First-principles data

With r2SCAN+rVV10, we obtain for CeRb2Cl4F2 [C2/m] an electron effective mass for density of states calculations of 45 m_e, a conduction-band effective DOS at 300 K of 7.5e+21 cm^-3, an E_CB2 − E_CB1 of 0.15 eV, a m_h* of 3.0 m_e, a hole DOS effective mass of 4.4 m_e and an effective valence band density of states (300 K) of 2.3e+20 cm^-3.

With DFT-r2SCAN, we obtain for Cu3PbTeO7 [Pnma] an electron effective mass for density of states calculations of 2.9 m_e, a conduction-band effective DOS at 300 K of 1.3e+20 cm^-3, an energy offset of the next same-spin conduction band of 0.13 eV, a m_h* of 6.1 m_e, a hole DOS effective mass of 7.4 m_e and an effective valence band density of states (300 K) of 5e+20 cm^-3.

With r2SCAN+U+rVV10, we obtain for SnCrBeF6 [P1] an electron effective mass for density of states calculations of 1.3 m_e, a conduction-band effective DOS at 300 K of 3.6e+19 cm^-3, an energy offset of the next same-spin conduction band of 0.70 eV, an energy distance to the bottom of the conduction band of opposite spin of 0.39 eV, a m_h* of 30 m_e and a hole DOS effective mass of 13 m_e.

With DFT-r2SCAN, we obtain for WLa2O6 [P2/c] an electron effective mass for density of states calculations of 8.3 m_e, a conduction-band effective DOS at 300 K of 6e+20 cm^-3, an E_CB2 − E_CB1 of 0.00 eV, a m_h* of 5.2 m_e, a hole DOS effective mass of 6.5 m_e and an effective valence band density of states (300 K) of 4.2e+20 cm^-3.

Calculations on WMg2CuO6 [P1] with DFT-r2SCAN yield an electron effective mass for density of states calculations of 17 m_e, a conduction-band effective DOS at 300 K of 1.8e+21 cm^-3, an energy offset of the next same-spin conduction band of 1.98 eV, a m_h* of 1.8 m_e, a hole DOS effective mass of 4.1 m_e and an effective valence band density of states (300 K) of 2.1e+20 cm^-3.

With r2SCAN+U, we obtain for Mn2CaSi4O12 [P1] an electron effective mass for density of states calculations of 8.3 m_e, a conduction-band effective DOS at 300 K of 6e+20 cm^-3, an energy offset of the next same-spin conduction band of 0.15 eV, a m_h* of 8.3 m_e, a hole DOS effective mass of 5.2 m_e and an effective valence band density of states (300 K) of 3e+20 cm^-3.

With r2SCAN+U, we obtain for AcCrGeO6 [P-31c] an electron effective mass for density of states calculations of 4.8 m_e, a conduction-band effective DOS at 300 K of 2.6e+20 cm^-3, an energy offset of the next same-spin conduction band of 0.00 eV, an energy distance to the bottom of the conduction band of opposite spin of 1.10 eV, a m_h* of 4.9 m_e and a hole DOS effective mass of 6.3 m_e.

Calculations on Gd2CI2 [P-3m1] with r2SCAN+rVV10 yield an electron effective mass for density of states calculations of 1.6 m_e, a conduction-band effective DOS at 300 K of 5.2e+19 cm^-3, an energy offset of the next same-spin conduction band of 0.00 eV, a m_h* of 0.99 m_e, a hole DOS effective mass of 1.5 m_e and an effective valence band density of states (300 K) of 4.8e+19 cm^-3.

Calculations on Pu3K3GeS8 [R-3m] with r2SCAN+rVV10 yield an electron effective mass for density of states calculations of 19 m_e, a conduction-band effective DOS at 300 K of 2.2e+21 cm^-3, an energy offset of the next same-spin conduction band of 0.00 eV, an energy distance to the bottom of the conduction band of opposite spin of 1.75 eV, a m_h* of 3.9 m_e and a hole DOS effective mass of 11 m_e.

Calculations on CoLiRbBr4 [P2_1/m] with r2SCAN+U+rVV10 yield an electron effective mass for density of states calculations of 13 m_e, a conduction-band effective DOS at 300 K of 1.2e+21 cm^-3, an energy offset of the next same-spin conduction band of 0.04 eV, a m_h* of 1.6 m_e, a hole DOS effective mass of 2.6 m_e and an effective valence band density of states (300 K) of 1.1e+20 cm^-3.

With r2SCAN+rVV10, we obtain for Y2NBr2Cl [C2/m] an electron effective mass for density of states calculations of 1.3 m_e, a conduction-band effective DOS at 300 K of 3.8e+19 cm^-3, an E_CB2 − E_CB1 of 1.42 eV, a m_h* of 2.8 m_e, a hole DOS effective mass of 6.8 m_e and an effective valence band density of states (300 K) of 4.5e+20 cm^-3.

Calculations on orthorhombic perovskite potassium manganese fluoride [Pnma] with r2SCAN+U yield an electron effective mass for density of states calculations of 0.52 m_e, a conduction-band effective DOS at 300 K of 9.5e+18 cm^-3, an energy offset of the next same-spin conduction band of 1.48 eV, a m_h* of 12 m_e, a hole DOS effective mass of 31 m_e and an effective valence band density of states (300 K) of 4.3e+21 cm^-3.